Simulation summary

## rhombohedral ordered Sr0.5Ca0.5F2 (01-12) [No. 166], terminated by 2 F over SrCa
r²SCAN results
specific surface energy: 0.43 J m⁻²

## orthorhombic Pr4N2Te3 (101) [No. 62], terminated by 2 Te over Te
r2SCAN+rVV10 results
specific surface energy: 0.63 J m⁻²

## orthorhombic FeSeS (010) [No. 31], terminated by Se over Fe
r²SCAN results
specific surface energy: 1.12 J m⁻²

## CaLa2PtO6 [P21/c], (10-1) surface, ending in O over O, O and La
r²SCAN results
specific surface energy: 1.39 J m⁻²

## triclinic C12H10Cl3N2Sb (1-11) [No. 2], terminated by H (out of CH2) over HCl, H, H, a half-occupied layer of C4H2, C2Cl, CH (out of CH2) and C
r2SCAN+rVV10 results
specific surface energy: 0.17 J m⁻²

## orthorhombic cesium phosphide (Cs2P3) [No. 69], (110)-oriented surface, terminated by Cs over 2 P
r2SCAN+rVV10 results
specific surface energy: 0.24 J m⁻²

## Ta5S8 [C2/m], (201) surface, ending in Ta over S
r2SCAN+rVV10 results
specific surface energy: 1.18 J m⁻²

## Sn7GeO16 [Immm], (010) surface, ending in 4 O over Sn7GeO8
r²SCAN results
specific surface energy: 1.30 J m⁻²

## tetragonal holmium rhodium germanide (HoRh2Ge2) [No. 139], (101)-oriented surface, terminated by a half-occupied layer of Ho over Rh
r²SCAN results
specific surface energy: 1.68 J m⁻²

## tetragonal lanthanum nickel oxide (LaNiO2) [No. 123], (001)-oriented surface, terminated by a half-occupied layer of NiO2 over La
r²SCAN results
specific surface energy: 1.18 J m⁻²

## orthorhombic YNiGa2 intermetallic [No. 63], (001)-oriented surface, terminated by Ga over YNi
r²SCAN results
specific surface energy: 1.60 J m⁻²

## monoclinic La3Au4Al2 intermetallic [No. 12], (20-1)-oriented surface, terminated by La over Au
r²SCAN results
specific surface energy: 1.06 J m⁻²

## monoclinic sodium pentahydrogen bis(phosphate) [No. 14], (10-2)-oriented surface, terminated by H over H and O
r²SCAN results
specific surface energy: 0.23 J m⁻²

## rhombohedral thulium rhenium oxide (Tm6ReO12) [No. 148], (14-50)-oriented surface, terminated by Tm2O2 (out of Tm6ReO8) over 2 O, Tm4ReO6 (out of Tm6ReO8) and 2 O
r²SCAN results
specific surface energy: 1.63 J m⁻²

## LiMnPO4 [Cmcm], (001) surface, ending in half a plane of Mn over O
r2SCAN+U results
specific surface energy: 0.92 J m⁻²

## orthorhombic VGdO3 (100), terminated by 2 O over Gd
r2SCAN+U results
specific surface energy: 1.47 J m⁻²

## cubic hafnium oxysulfide (210) [No. 198], terminated by O over OS
r²SCAN results
specific surface energy: 1.14 J m⁻²

## tetragonal europium palladium antimonide (EuPd2Sb2) [No. 129], (100)-oriented surface, terminated by EuPd2Sb2 over EuPd2Sb2
r²SCAN results
specific surface energy: 0.73 J m⁻²

## monoclinic C6H8CdN10O4 (110) [No. 15], terminated by H over N
r2SCAN+rVV10 results
specific surface energy: 0.38 J m⁻²

## monoclinic trisilver phosphate (11-1) [No. 15], terminated by a half-occupied layer of Ag over O
r²SCAN results
specific surface energy: 0.45 J m⁻²

## monoclinic La5Ir2 intermetallic [No. 15], (001)-oriented surface, terminated by LaIr over La
r²SCAN results
specific surface energy: 0.94 J m⁻²

## rocksalt thorium monoarsenide (110), terminated by ThAs over ThAs
r2SCAN+rVV10 results
specific surface energy: 1.70 J m⁻²

## Pr3NS3 [Pnma], (001) surface, ending in S over S, Pr, Pr, Pr, NS, NS, Pr, Pr, Pr, S, S, S, S and 2 Pr
r²SCAN results
specific surface energy: 0.51 J m⁻²

## tetragonal ordered Hf0.2Zr0.8N (310) [No. 87], terminated by HfZr4N5 over HfZr4N5
r²SCAN results
specific surface energy: 1.58 J m⁻²